1. Mg3Ni3PdO8 (space group R-3m): r2SCAN+U shifted to the HSE06 gap direct absorption onset at α = 1 μm⁻¹ 3.83 eV, calculated absorption onset energy minus bandgap 0.56 eV, direct absorption onset at α = 10 μm⁻¹ 4.17 eV, direct absorption coefficient at 589 nm 0.00 per μm, ideal solar conversion efficiency of a 0.5 micron thick PV cell without phonon-assisted absorption 0.3 %
2. TlSrNbS4 (space group P21/m): r2SCAN+rVV10 density-of-states mass of conduction electrons 1.4 m0, effective density of states in the conduction band at room temperature 4.2e+19 cm⁻³, energy separation to the next conduction band 0.22 eV, m$_h$* 1.4 m0, density-of-states mass m$_d$* for holes 3.4 m0, effective DOS N$_v$ (T = 300 K) 1.6e+20 cm⁻³
3. Na$_2$SeO$_3$ (space group P2$_1$/c): DFT-r2SCAN calculated direct band gap 4.81 eV
4. C7H14N2O4 (space group P-1): r2SCAN + SOC r2SCAN E$_g$ w/ SOC 4.78 eV
5. intermetallic Rb$_2$MgSn (space group Cmcm): DFT-r2SCAN electron effective mass along the c axis 0.19 m0, m$_e$* along a 0.29 m0, electron effective mass along b 0.63 m0
6. La6SiSe2S3 (space group C2/m): r2SCAN+rVV10 Re(ε) at 633 nm 0.63, ε″(633 nm) 5.4
7. BeSrGeO$_4$ (space group I$\bar{4}$): DFT-r2SCAN density-of-states mass of conduction electrons 0.46 m0, effective density of states in the conduction band at room temperature 7.7e+18 cm⁻³, energy separation to the next conduction band 3.05 eV, m$_h$* 4.6 m0, density-of-states mass m$_d$* for holes 11 m0, effective DOS N$_v$ (T = 300 K) 9.6e+20 cm⁻³
8. InSnF$_3$ (indium tin fluoride) (space group Cmcm): r2SCAN+rVV10 b-axis hole mass m$_h$,b 1.5 m0, a-axis hole effective mass 1.8 m0, m$_h$* along c 2.2 m0
9. Ca$_4$CrN$_4$ (calcium chromium nitride) (space group Pnma): DFT-r2SCAN formation energy per atom -1.05 eV/atom
10. PrDyO$_4$H$_2$ (space group Pm): DFT-r2SCAN electron effective mass along b 0.47 m0, effective mass m$_n$* for electrons 8° away from the a axis 0.58 m0, m$_e$* at 8° from the ab-plane normal 0.59 m0
11. C$_{11}$H$_{14}$N$_2$O$_4$S (space group P2$_1$): r2SCAN+rVV10 mean atoms-in-molecules (AIM) basin volume for C 9.9 Å^3, mean atoms-in-molecules (AIM) basin volume for H 5.7 Å^3, mean atoms-in-molecules (AIM) basin volume for O 17.2 Å^3, mean atoms-in-molecules (AIM) basin volume for N 14.1 Å^3, mean atoms-in-molecules (AIM) basin volume for S 5.6 Å^3
12. Pr$_6$Si$_4$S$_{17}$ (space group P$\bar{1}$): DFT-r2SCAN energy offset between the first and second valence bands 0.00 eV
13. intermetallic La$_2$CuAg$_3$Sn$_4$ (space group P$\bar{4}$m2): DFT-r2SCAN lanthanum electric field gradient (V$_{zz}$) 5.07 ×10²¹ V/m², La-site field-gradient asymmetry parameter 0.03, magnitude of the La quadrupole coupling constant 25.3 MHz, highest La NQR frequency 5.41 MHz, copper electric field gradient (V$_{zz}$) -1.15 ×10²¹ V/m², Cu-site field-gradient asymmetry parameter 0.00
14. MgPd6Au5 (space group Cmmm): DFT-r2SCAN electronic density of states N(E$_F$) with SO coupling 0.30 per eV per atom
15. Mn$_2$NiSb$_6$ (manganese nickel antimonide) (space group P$\bar{3}$1m): DFT-r2SCAN calculated E$_{gap}$ 0.00 eV
16. Sc$_3$S$_4$ (scandium sulfide) (space group C2/m): DFT-r2SCAN mean atoms-in-molecules (AIM) basin volume for Sc 10.4 Å^3, mean atoms-in-molecules (AIM) basin volume for S 28.2 Å^3
17. Ba$_2$P$_2$O$_7$ (space group Amm2): DFT-r2SCAN Ba 5p orbital occupancy per atom 6.0, barium 5p band centre (filled states only, valence band top at zero) -10.28 eV, P 3p orbital occupancy per atom 1.1, phosphorus 3p band centre (filled states only, valence band top at zero) -4.96 eV, O 2p orbital occupancy per atom 5.1, oxygen 2p band centre (filled states only, valence band top at zero) -2.53 eV
18. SnCs$_2$Br$_2$Cl$_2$ (space group I4/mmm): r2SCAN+rVV10 shifted to the HSE06 gap index of refraction at 589 nm for light polarized perpendicular to the c-axis 2.62, refractive index for 589 nm light polarised parallel to the c-axis 2.00
19. intermetallic Fe$_3$Pt (space group Pmmm): DFT-r2SCAN magnetic moment 2.32 μ_B/atom [measured: Fe3Pt (Cu3Au type, Pm-3m): saturation moment per atom = 2.24 μB (0 K, ordered state)]
20. Co$_2$SbAs (space group Pmmn): DFT-HSE06 max. abs. magnetic moment per Co atom (within atomic spheres) 1.48 μ_B
21. Hg$_3$As$_2$Br$_2$ (space group P$\bar{1}$): r2SCAN+rVV10 calculated lowest direct energy gap with spin–orbit effects 1.55 eV
22. TiRu7O16 (space group Immm): DFT-r2SCAN Ti 3d orbital occupancy per atom 1.9, occupied Ti 3d band center relative to the Fermi level -4.74 eV, Ru 4d orbital occupancy per atom 5.9, occupied Ru 4d band center relative to the Fermi level -3.38 eV, O 2p orbital occupancy per atom 4.8, occupied O 2p band center relative to the Fermi level -4.72 eV
23. NaV3Cl8 (space group R-3m): DFT-HSE06 calculated E$_{gap}$ 0.00 eV
24. Ba2P7Cl (space group P21/m): r2SCAN+rVV10 Pugh ratio (K/G) 2.02, longitudinal acoustic velocity 4.02 km/s, shear-wave speed c$_s$ 2.20 km/s, mean sound velocity v$_m$ 2.45 km/s, θ$_{Debye}$ 248 K, minimum lattice thermal conductivity 0.54 W/m·K